{"compound": "Ruddlesden-Popper-type Sr2ZrO4", "system": "(001) epilayer with -2% biaxial strain, Pbca structure, axes follow the ideal RP unit cell, labeled so that a ≤ b", "method": "PBEsol on r2SCAN+rVV10 geometries", "remark": "not checked against measurements", "mean O Born charge Z* parallel to a [e]": -2.64, "mean O BEC along b [e]": -2.64, "mean oxygen Born dynamical charge along c [e]": -2.58}
{"compound": "c-C(CHCH3)CHCHCHCH/Ni(111)", "method": "RPBE//rev-vdW-DF2", "remark": "the same calculation in rev-vdW-DF2 missed its lab check on binding energies", "G_ads (harmonic), 10 Pa, 200 °C [eV]": 0.55, "G_ads (harmonic), 10 Pa, 300 °C [eV]": 0.85, "G_ads (harmonic), 10 Pa, 400 °C [eV]": 1.14}